Calculated properties

| Crystal | Case | Method | Remark | Molecular adsorption energy (negative if bound) [eV] |
|---|---|---|---|---|
| clean Mo(110) | tetrakis(dimethylamido)molybdenum adsorbed on a full inhibitor layer of aniline (bound by aniline → C6H6N* + ½ H2; 2.6 per nm²), less one molecule per cell,, lateral cell area: 1.54 nm² | r2SCAN+rVV10 | not checked against measurements; its electronic state is in doubt | -1.01 |
| NH2/NH-terminated amorphous Si3N4 (4.3 NH2/nm², 4.3 NH/nm²) | (1,3-cyclohexadiene)(p-cymene)ruthenium adsorbed on a full inhibitor layer of acetylacetone (enol) (bound by Hacac + NH2* → C5H7O2* + NH3; 3.4 per nm²), lateral cell area: 1.16 nm² | optB88-vdW//r2SCAN+rVV10 | not checked against measurements; one patch of a glass that a learned potential made; the slab has a lower form | -1.13 |
| amorphous HfO2 surface bearing 6.7 OH groups per nm² | methoxo(methyl)bis(methylcyclopentadienyl)hafnium adsorbed on a full inhibitor layer of (dimethylamino)trimethylsilane (bound by SiMe3(NMe2) + H* → SiC3H9* + C2H7N; 2.5 per nm²), lateral cell area: 1.19 nm² | ωB97M-V//r2SCAN+rVV10 | not checked against measurements; includes a rearrangement of the surface; one patch of a glass that a learned potential made | -1.02 |
| clean Ru(0001) | RuO4 adsorbed on a full inhibitor layer of benzenethiol (bound by PhSH → C6H5* + S* + ½ H2; 1.9 per nm²), lateral cell area: 1.57 nm² | rev-vdW-DF2//r2SCAN+rVV10 | not checked against measurements; the inhibitors move aside, over an unknown barrier | -2.45 |
| dried amorphous SiO2, with strained, exposed Si and 1.4 free OH per nm² | MoCl5 adsorbed on a full inhibitor layer of aniline (bound by aniline → C6H6N* + H*; 1.4 per nm²), 1.45 nm² cell | optB88-vdW//r2SCAN+rVV10 | not checked against measurements; one patch of a glass that a learned potential made; the slab has a lower form | -1.22 |
| clean W(110) | trimethylaluminium adsorbed on a full inhibitor layer of bis(dimethylamino)dimethylsilane (bound by SiMe2(NMe2)2 → SiC4H12N* + C2H6N*; 1.3 per nm²), lateral cell area: 1.48 nm² | r2SCAN+rVV10 | not checked against measurements | -0.56 |
| amorphous Al2O3 surface bearing 7.2 OH groups per nm² | Mo(CO)6 adsorbed on a full inhibitor layer of (dimethylamino)trimethylsilane (bound by SiMe3(NMe2) + H* → SiC3H9* + C2H7N; 2.7 per nm²), lateral cell area: 1.11 nm² | rev-vdW-DF2//r2SCAN+rVV10 | not checked against measurements; one patch of a glass that a learned potential made; the slab has a lower form | -0.53 |
| bare C54-TiSi2(001) | HfCl4 adsorbed on a full inhibitor layer of (dimethylamino)trimethylsilane (bound by SiMe3(NMe2) → SiC3H9* + C2H6N*; 1.3 per nm²), 1.57 nm² cell | r2SCAN+rVV10 | not checked against measurements; it binds more strongly between the inhibitors; the slab has a lower form | -0.66 |